diffusion of the Si self-interstitial along the (011) twin boundary in MnP-type NiSi | RPBE (remark: not checked against measurements; the defect's lowest form includes an antisite, and might come apart) | defect segregation energy with respect to bulk NiSi (negative = bound): -0.41 eV